Q: What does r2SCAN give for Sn2InRh (Cmcm, orthorhombic)?
A: The interband ε2 (3 eV) is 20 and the interband ε2 (5 eV) is 9.1.

Q: What does r²SCAN+rVV10 give for La2N (R-3m, rhombohedral)?
A: The interband ε2 (0.5 eV) is 40, the interband ε2 (0.75 eV) is 41, the interband ε2 (1 eV) is 32, the interband ε2 (1.25 eV) is 21, the interband ε2 (1.5 eV) is 15 and the interband ε2 (2 eV) is 8.9.

Task: estimate the r2SCAN result for Pt4RhCa2Ge3 (P-4m2, tetragonal).
Answer: interband ε2 (3 eV) 9.3 and interband ε2 (5 eV) 8.2

Task: estimate the r2SCAN result for Al3Ag3Ca (P21/m, monoclinic).
Answer: interband ε2 (0.5 eV) 83, interband ε2 (0.75 eV) 38, interband ε2 (1 eV) 25, interband ε2 (1.25 eV) 20, interband ε2 (1.5 eV) 23 and interband ε2 (2 eV) 28

Q: What does r2SCAN give for Ni7Ca3B2 (R-3m, rhombohedral)?
A: The interband ε2 (0.5 eV) is 70, the interband ε2 (0.75 eV) is 76, the interband ε2 (1 eV) is 45, the interband ε2 (1.25 eV) is 35, the interband ε2 (1.5 eV) is 26 and the interband ε2 (2 eV) is 15.

Task: estimate the r2SCAN result for MgNi2Al2 (P4/mbm).
Answer: interband ε2 (3 eV) 13 and interband ε2 (5 eV) 9.1

Q: What does r2SCAN give for Pd7Zr3 (C2/m, monoclinic)?
A: The interband ε2 (3 eV) is 21 and the interband ε2 (5 eV) is 11.

Task: estimate the r2SCAN result for Ag2Au5Al (Pbam).
Answer: interband ε2 (0.5 eV) 148, interband ε2 (0.75 eV) 55, interband ε2 (1 eV) 29, interband ε2 (1.25 eV) 15, interband ε2 (1.5 eV) 11 and interband ε2 (2 eV) 9.0

Task: estimate the r2SCAN result for ZnFeMnN (R3m, rhombohedral).
Answer: interband ε2 (0.5 eV) 48, interband ε2 (0.75 eV) 55, interband ε2 (1 eV) 35, interband ε2 (1.25 eV) 29, interband ε2 (1.5 eV) 28 and interband ε2 (2 eV) 18

Task: estimate the r2SCAN result for Fe7CoN2 (Fm-3m).
Answer: interband ε2 (3 eV) 13 and interband ε2 (5 eV) 7.2

Q: What does r2SCAN give for SrCaSi (P-62m)?
A: The interband ε2 (0.5 eV) is 4.2, the interband ε2 (0.75 eV) is 2.9, the interband ε2 (1 eV) is 1.9, the interband ε2 (1.25 eV) is 4.2, the interband ε2 (1.5 eV) is 12 and the interband ε2 (2 eV) is 21.

Q: What does r2SCAN give for Zn6Au2Y (P4/mmm, tetragonal)?
A: The interband ε2 (3 eV) is 16 and the interband ε2 (5 eV) is 3.4.

Task: estimate the r2SCAN result for Al4Cu2Ni (I4/mmm, tetragonal).
Answer: interband ε2 (0.5 eV) 23, interband ε2 (0.75 eV) 9.3, interband ε2 (1 eV) 17, interband ε2 (1.25 eV) 15, interband ε2 (1.5 eV) 15 and interband ε2 (2 eV) 31

Task: estimate the r2SCAN result for Ti3MgSr4O12 (Im-3m, cubic).
Answer: interband ε2 (0.5 eV) 6.5, interband ε2 (0.75 eV) 1.7, interband ε2 (1 eV) 0.67, interband ε2 (1.25 eV) 0.34, interband ε2 (1.5 eV) 0.30 and interband ε2 (2 eV) 0.14

Q: What does r2SCAN give for Hf3NiCu2 (Cmmm)?
A: The interband ε2 (3 eV) is 9.7 and the interband ε2 (5 eV) is 10.

Q: What does r2SCAN give for PdScAs (P-62m, hexagonal)?
A: The interband ε2 (0.5 eV) is 18, the interband ε2 (0.75 eV) is 13, the interband ε2 (1 eV) is 14, the interband ε2 (1.25 eV) is 18, the interband ε2 (1.5 eV) is 21 and the interband ε2 (2 eV) is 17.